Calculated properties

InB4N3As2 (R3m) / r²SCAN / formation energy from the elements 0.1 eV/atom
AgAl6 (C2/m) / HSE06 (remark: without LO-TO splitting) / top zone-centre optical mode 319 cm^-1
KCaSb (P6_3/mmc) / PET-OMAD-S (machine-learned potential) / bulk elastic modulus 29 GPa
Sc4InAl (P-6m2), +3% [0001]/[1-100] shear strain / r2SCAN+SOC / DOS within ~0.2 eV of EF 1.258 states/eV per atom / E(ε) − E(0) 3.098 meV/atom / shearing stress 1.499 GPa
Hf3MoIr2 (Cmmm) / r²SCAN / calculated band gap Eg 0.0 eV
Ga2Al3As3Sb2 (Imm2), +1.5% biaxial strain parallel to (001) / HSE06 / calculated band gap Eg 1.4 eV
Pb2SeTe (R-3m), +3% biaxial strain parallel to (0001) / r²SCAN / E(ε) − E(0) 11.58 meV/atom / mean biaxial stress (tension positive) 1.878 GPa
Sc6Bi2SbS3 (C2/m) / optB88-vdW / DOS within ~0.4 eV of EF 0.522 states/eV per atom
Ta2V3Ni (R-3m) / RPA@r2SCAN / formation energy from the elements -0.1 eV/atom
YLuAl2O6 (R-3) / LDA (remark: doubtful: it includes the strain energy of another functional's geometry) / formation energy from the elements -3.6 eV/atom
Ga4PSb3 (R3m), in the Ga4PAs3 lattice / EV93 / DOS within ~0.2 eV of EF 0.023 states/eV per atom
NS2O (P-1), at 2 GPa / r2SCAN+D3(BJ) (remark: without LO-TO splitting) / top zone-centre optical mode 1194 cm^-1
In4GaAsSb4 (Imm2), at 6 GPa / r²SCAN / d_max from In to its first coordination shell 2.730 Å / ΔV/V -9.531 %
Ta2Ti3Ir (R-3m) / PBEsol / formation energy from the elements -0.4 eV/atom
orthorhombic tungsten phosphide / GAM / DOS within ~0.2 eV of EF 0.457 states/eV per atom
Zn4S2SeTe (Pm), uniaxial [100] strain of -1.6% / r²SCAN / static dielectric constant 9